First-principles data

compound & space group & functional & result \\
\hline
C14H11NO2 & P-1 & r²SCAN+rVV10 & computed least direct gap 2.34 eV \\
N3S3F3 & R-3 & DFT-HSE06 & computed least direct gap 5.51 eV; computed band gap with spin-orbit coupling 5.46 eV \\